First-principles data

DFT-r2SCAN predicts that cubic Nb₄C₃N (Pm-3m) has a bulk modulus of 316 GPa.
DFT-r2SCAN gives cubic SnAlPt (F-43m) a ratio of the second-greatest to the greatest of the three principal plasma energies of 1, a share of sunlight that a flat surface absorbs of 35 %, a transmittance of daylight through a film 10 nm thick of 60 %, a plasmonic quality −ε1/ε2 at 633 nm of 0.70, a reflectance at 633 nm of 50 % and a contrast of the reflectance between polarisations at 633 nm of 0 points.